Crystal; Space group; Case; Method; Remark; Result
vacant O site near the boundary between non-crystalline Al₂O₃ and non-crystalline InGa₃Zn₂O₈; -; 1.1 Å into the amorphous InGa3Zn2O8 from interface 1, total charge 0, reaction: the O vacancy + H2 → 2 H on its cations; r²SCAN+rVV10 + transition-state theory with a kT/h prefactor; "one path at one site in one model; not checked against measurements"; "order of magnitude, log10(k/s⁻¹), of the forward rate with zero-point vibrational energy correction at 125 °C 7.2; order of magnitude, log10(k/s⁻¹), of the forward rate with zero-point vibrational energy correction at 400 °C 9.8; log10 of the backward rate constant in s⁻¹, including ZPE correction, at 125 °C -3.2; log10 of the backward rate constant in s⁻¹, including ZPE correction, at 400 °C 3.6"
clean (111) surface of copper; -; "reaction C2H5O* + H2O → EtOH + OH* at a full inhibitor layer of ethanol (bound by EtOH → C2H5O* + ½ H2; 4.7 per nm²), 1.48 nm² surface unit cell, gas-phase pressure of 10 Pa"; transition-state theory on r²SCAN+rVV10; "this method missed its lab check on layers' densities and losses; includes a rearrangement of the surface"; "log₁₀ of the net reaction rate per surface site (s⁻¹) at 150 °C, side reactions ignored 0.3; log₁₀ of the net reaction rate per surface site (s⁻¹) at 250 °C, side reactions ignored 1.4; log₁₀ of the net reaction rate per surface site (s⁻¹) at 350 °C, side reactions ignored 1.9; log₁₀ of the net reaction rate per surface site (s⁻¹) at 450 °C, side reactions ignored 2.2"
16-formula-unit anatase TiO₂ cell containing 2 Ga_Ti and 1 oxygen vacancy (V_O); -; lowest-energy arrangement identified, zero stress, space group P2/m, ideal anatase setting with a ≤ b, monodomain, clamped (constant-strain) response at 0 K; DFT (PBEsol); the same calculation in r2SCAN+rVV10 missed its lab check; "large-signal ε_r (E ∥ b, ±1 MV/cm) 55.3; ΔP_b from 0 to 1 MV/cm (E ∥ b) 4.80 μC/cm²; b-axis energy storage density (ESD) at 1 MV/cm 2.38 J/cm³"
a rearranged form of bare monoclinic HfO2(001), after replacing 2.8 O per nm² by 2 Cl each; -; 1.05 nm² cell; r²SCAN+rVV10; "a rebuilt layer, which a real surface needn't reach; from a provisional projection"; "mean ICOHP of the intact Hf–O back bonds before modification, for surface Hf bonded to 2 Cl of the added atoms -4.94 eV; avg. ICOHP (Hf–O back bonds, intact), after modification, surface Hf bound to 2 added Cl -5.05 eV"
a-InGaZnO (In:Ga:Zn = 1:3:6); -; "O atom (of a hydroxyl; neighbours Zn at 1.97 Å (which has 4 O), In at 2.15 Å (5 O); H at 0.970 Å; 0.97 Å from the defect) at interstitial H (charge +1; as a hydroxyl; nearest metals Zn at 2.5 Å, In at 2.5 Å, Zn at 2.8 Å, In at 2.8 Å and Zn at 2.8 Å)"; DFT (r2SCAN); "not checked against measurements; a learned potential made the glass; without the cell's charged background, about 0.2 eV higher per unit of positive charge; with the core hole its sign may differ"; "initial-state O 1s core-level shift (CLS) from the mean O binding energy in the defect-free film 0.14 eV; initial-state O 1s core-level shift (CLS) from the same atom's binding energy in the pristine structure 0.83 eV"
low-density non-crystalline InGaZnO₄ (mass density 4.75 g/cm³); -; "O atom (bonded to 1 In, 1 Ga and 1 Zn; 3.28 Å from the defect) at an O vacancy (charge +2; the missing O was bonded to 1 In and 3 Zn; nearest metals In at 2.0 Å, Zn at 2.0 Å, Zn at 2.3 Å, Zn at 3.1 Å and Zn at 3.2 Å)"; LAK on r²SCAN geometries; "such values missed their lab check; a learned potential made the glass"; ¹⁷O QCC (C_Q) 4.05 MHz
H-passivated Si(110); -; neutral Sn atom on Si's site, cell area 1.25 nm²; r²SCAN+rVV10; -; "Hirshfeld charge of the Sn atom (in the top atomic layer) 0.16 e; Hirshfeld charge of the Sn atom (in the second atomic layer) 0.09 e; Hirshfeld charge of the Sn atom (in the third atomic layer) 0.08 e; Hirshfeld charge of the Sn atom (in the fourth atomic layer) 0.08 e; Hirshfeld charge of the Sn atom (in the sixth atomic layer) 0.08 e"
gas-phase dissociative ionization e⁻ + AlBr3(NCMe) → AlBr2(NCMe)⁺ + Br + 2 e⁻; -; NCMe: acetonitrile; r²SCAN-D4//ωB97X-D3(BJ); not checked against measurements; thermodynamic threshold energy at 0 K 10.19 eV
ZrAl3-type TlPd₃; #139; r2SCAN-relaxed structure; LAK + Boltzmann transport with a constant mean free path; the same calculation in r2SCAN missed its lab check; "apparent Hall density at T = 295 K based on the magnitude of the average R_H 0.553 ×10²² cm⁻³; Hall mobility per nm of mean free path at 295 K 3.17 cm² V⁻¹ s⁻¹"
alpha-Al₂O₃; #167; (Oᵢ + Cl_O) complex, charge -1, atom: Cl with 4 Al at 2.12 to 2.44 Å and 6 O at 2.56 to 2.72 Å, part of the defect; PBEsol ΔSCF on r²SCAN geometries; such values missed their lab check, which had only other elements; ΔE_B(Cl 2p) relative to Cl_O (q = +1) -1.01 eV
adsorbed-state conversion of Ti(NH₃)F₄ into Ti(NH₂)(HF)F₃ on (100)-oriented TiN with nitrogen/titanium surface termination; -; -; harmonic transition-state theory on optB88-vdW//rev-vdW-DF2; the same calculation in rev-vdW-DF2 missed its lab check on barriers; "log10 of the forward rate coefficient in s⁻¹ at 200 °C -3.1; log10 of the forward rate coefficient in s⁻¹ at 300 °C -0.4; log10 of the forward rate coefficient in s⁻¹ at 400 °C 1.6; log10(k_rev/s⁻¹) at 300 °C 11.8"
single gas-phase pair of neutral Ga and Ta atoms; -; most stable electronic state found; scalar-relativistic r²SCAN; -; "HOMO eigenvalue at an interatomic distance of 0.8 Å -4.25 eV; HOMO eigenvalue at an interatomic distance of 0.9 Å -4.52 eV; HOMO eigenvalue at an interatomic distance of 1 Å -4.50 eV; HOMO eigenvalue at an interatomic distance of 1.1 Å -4.47 eV; HOMO eigenvalue at an interatomic distance of 1.2 Å -4.05 eV; HOMO eigenvalue at an interatomic distance of 1.3 Å -4.60 eV"
the aqueous oxidation of the Ge-Si bond of Ge(SiH3)2F-SiH3 (a cluster model of SiGe) by H2O2; -; 3 further explicit waters, etchant at 1 mol/L, multistep oxidation; B3LYP-D4/C-PCM; "this method missed its lab check; ωB97M-V's barriers for Ge and SiGe are far above those from measured etch rates"; free energy difference at 25 °C between the two points that fix the ωB97M-V barrier (upper minus lower) 101.6 kJ mol⁻¹
triclinic ZrHfO₄; #2; Bi_Hf center, alloy with an ordered atomic arrangement; r²SCAN with HSE06 band edges; "spin-orbit coupling matters here, and is left out; the host's gap may be too narrow; this method missed its lab check"; "ε(1+/1-) − E_v 1.94 eV; E_c − ε(1+/1-) 3.44 eV"
wurtzite GaN; -; Zn–vacancy pair moving on the Ga sublattice, path: the lowest for long-range travel within one plane, charge -4; hybrid DFT (HSE06); "the pair may not be bound; a rival form or path lies close; not checked against measurements"; "volume of migration, defined as +∂E_m/∂p -2.6 Å3; dE_m/dε for in-plane biaxial strain, (001) plane (ε > 0 in tension) 66 meV/%; minimum strain derivative of the migration barrier over orientations, uniaxial stress along [100] (tensile strain positive) -46 meV/%; (∂E_m/∂ε)_max over orientations, uniaxial stress along [100], tension positive 127 meV/%"
a-InGaZnO (In:Ga:Zn = 1:1:2); -; "Zn atom (bonded to 4 O; to 5 O without the defect; 3.49 Å from the defect) at interstitial H (charge +1; as a hydroxyl; nearest metals Zn at 2.2 Å, Zn at 2.5 Å, Zn at 2.5 Å, In at 2.7 Å and Zn at 3.1 Å)"; LAK on r²SCAN geometries; "such values missed their lab check; a learned potential made the glass"; ⁶⁷Zn quadrupolar coupling constant C_Q -24.5 MHz
the gas-phase dissociative ionization e⁻ + SiClI3 → SiI3⁺ + Cl + 2 e⁻; -; -; CCSD(T)//ωB97X-D3(BJ); not checked against measurements; thermodynamic threshold energy at 0 K 11.46 eV
CCO(ads) → CO(ads) + C(ads) on Rh(111); -; -; harmonic transition-state theory on RPBE//rev-vdW-DF2; -; "log10 of the forward rate coefficient in s⁻¹ at 200 °C 6.7; log10 of the forward rate coefficient in s⁻¹ at 300 °C 7.7; log10 of the forward rate coefficient in s⁻¹ at 400 °C 8.5; 300 °C reverse rate constant per site at unit coverages, log10(k/s⁻¹) 3.1"
polar orthorhombic (Pca21) Hf₀.₅Zr₀.₅O₂ with Al on 18.8% of the cation sites and compensating vacancies on 4.69% of the O sites; -; stress-free, Hf₁₃Zr₁₃Al₆O₆₁ SQS supercell, one configuration; hybrid DFT (HSE06); not checked against measurements; calculated band gap E_g (counting any defect levels) 5.51 eV
bare GaAs(001)c(4×4)α slab; -; "reaction Al(CH3)3(g) → Al(CH3)2* + CH3* (dissociative adsorption; Al(CH3)2 goes to the As atom and CH3 to the Ga atom) at the two atoms of one dimer (bare Ga and bare As), site: central dimer of a block, cell area: 1.28 nm²"; r²SCAN+rVV10; -; "transition-state interatomic distance of the Al–As bond made in the reaction 2.47 Å; transition-state interatomic distance of the C–Ga bond made in the reaction 2.02 Å; transition-state interatomic distance of the Al–C bond broken in the reaction 2.64 Å; lower bound on the TS imaginary frequency 45 cm-1"
single gas-phase pair of neutral H and Sc atoms; -; lowest state found, referenced to the free atoms; scalar-relativistic Hartree-Fock; not checked against measurements; "interaction energy at a separation of 0.6 Å 40.75 eV; interaction energy at a separation of 0.7 Å 24.78 eV; interaction energy at a separation of 0.8 Å 15.71 eV; interaction energy at a separation of 0.9 Å 10.16 eV; interaction energy at a separation of 1 Å 6.503 eV; interaction energy at a separation of 1.1 Å 3.956 eV"
intermediate in the aqueous cleavage of the Ga-O bond of Ga(OH)2(H2O)-OSn(OH)3 (a cluster model of an oxide of In, Ga, Zn or Sn, such as IGZO or ITO) by HF; -; "3 further explicit waters, etchant at 1 mol/L, a path on which the metal first binds the new group; at this point: with the bond whole and a new group other than water on the metal"; B3LYP-D4/C-PCM; -; "Ga–O(leaving group) distance 1.892 Å; d(Ga–F) of the new bond 1.819 Å; angle θ between the newly formed bond and the bond to the leaving group (LG) 107 deg"
aqueous cleavage of the Si-O bond of Si(OH)3-OPO(OH)2 (a cluster model of phosphosilicate glass) by HF with H3O⁺; -; associative reaction path, 1 M etchant as a preformed complex, 3 added explicit waters; ωB97M-V/SMD//B3LYP-D4; this method missed its lab check; ΔG of the product complex vs. separated reactants (25 °C) -28.0 kJ mol⁻¹
layered hexagonal AlN doped with 4.17 cat% Sc, held flat; -; stress-free, Al₄₆Sc₂N₄₈ SQS supercell, one configuration; DFT-LDA; -; "unit-cell parameter a 3.294 Å; c lattice parameter 4.116 Å"